DFT results

| Formula | Theory | Valence-band offset (SiGe minus YNiSb) [eV] | Conduction-band offset (SiGe minus YNiSb) [eV] |
|---|---|---|---|
| SiGe(110) [F-43m]/YNiSb(110) [F-43m] heterointerface | r2SCAN+rVV10 with HSE06 band edges | 0.0561 | 0.664 |